Sc8ZnC4 (C2/m) | r2SCAN | net magnetization: 0.09 μB per atom
InNbO4 (Cmmm) | r2SCAN | compression modulus: 194 GPa; vs experiment: InNbO4 (wolframite, P2/c): bulk modulus = 179 GPa
Sc$_4$Ni$_2$CuZn (R-3m) | r2SCAN | position of the reflectivity dip: 610 nm | dip reflectance: 32 %
Tl$_4$PbU$_3$O$_{12}$ (Im-3m) | r2SCAN | minimum uranium–oxygen bond distance d$_{min}$: 1.93 Å | minimum lead–oxygen bond distance d$_{min}$: 2.46 Å | minimum thallium–oxygen bond distance d$_{min}$: 3.10 Å
VHTe$_2$ (R3m) | r2SCAN + SOC | magnitude of the valence-band spin splitting: 19 meV | coefficient α of the SOC-induced valence-band spin splitting: 0.62 eV Å | spin-orbit-induced spin splitting in the conduction band: 41 meV
BiGaO$_3$ (R-3) | r2SCAN+rVV10 | 4p orbital population per Ga atom (occupied states): 0.7 | occupied Ga 4p band center relative to the valence band maximum: -3.47 eV | 2p orbital population per O atom (occupied states): 4.9 | occupied O 2p band center relative to the valence band maximum: -2.24 eV
La4Zn3Si5 (P-6m2) | r2SCAN | mean La Bader volume: 23.1 Å3 | mean Zn Bader volume: 18.9 Å3 | mean Si Bader volume: 23.6 Å3
BaZr2O5 (C2/m) | r2SCAN shifted to the HSE06 gap | refractive index n (λ → ∞): 1.97 | ε$_{inf}$: 3.87 | real part of the complex refractive index at 589 nm: 2.00 | optical anisotropy Δn in the long-wavelength limit: 0.013 | optical birefringence at 589 nm: 0.014 | Abbe number (ν$_d$): 39
PbGeF$_6$ (R-3) | r2SCAN + SOC | magnitude of the valence-band spin splitting: 0.00 meV | coefficient α of the SOC-induced valence-band spin splitting: 0.00 eV Å | spin-orbit-induced spin splitting in the conduction band: 0.00 meV | linear spin-splitting coefficient of the conduction band: 0.00 eV Å
Ca2Mg3Au2 (C2/m) | r2SCAN | worst-axis resistivity scaling figure of merit ρ$_0$ × λ: 24.6 ×10⁻¹⁶ Ω m²
SrNiSn (C2/m) | r2SCAN | plasma frequency: 3.22 eV | rms Fermi velocity ⟨v_F²⟩^(1/2): 4.00 ×10⁵ m/s | resistivity–mean free path product (ρλ): 21.1 ×10⁻¹⁶ Ω m² | ħω_p,min: 2.10 eV | plasma frequency along the direction where it is highest: 3.92 eV | product of bulk resistivity and mean free path (ρ$_{0λ}$) along the optimal axis: 14.1 ×10⁻¹⁶ Ω m²
C$_8$H$_{10}$N$_4$O$_4$ (P-1) | r2SCAN | r2SCAN E$_g$ w/o SOC: 2.84 eV
C10H18N2O8Zn (P21/c) | r2SCAN+rVV10 | B/G: 2.10 | P-wave velocity V$_P$: 4.43 km/s | transverse sound velocity: 2.39 km/s | average acoustic velocity: 2.67 km/s | Θ$_D$: 382 K | minimum lattice thermal conductivity: 1.2 W/m·K
La$_2$PdInO$_6$ (P2$_1$/c) | r2SCAN | compression modulus: 155 GPa
CuCrHfS$_4$ (P2$_1$/m) | r2SCAN | zz component of the Cu electric-field-gradient tensor in its principal axis system: -0.45 ×10²¹ V/m² | η of the EFG at Cu: 0.73 | magnitude of the Cu quadrupole coupling constant: 2.38 MHz | highest zero-field quadrupole resonance frequency of the Cu nuclei: 1.29 MHz | zz component of the Cr electric-field-gradient tensor in its principal axis system: -0.75 ×10²¹ V/m² | η of the EFG at Cr: 0.05
ZrSeS (Pmn2$_1$) | HSE06 | theoretical smallest direct gap: 1.28 eV | theoretical electronic band gap E$_g$ with SOC included: 1.13 eV; vs experiment: ZrSeS (P-3m1): band gap = 1.46 eV (single crystal, n-type, approximate)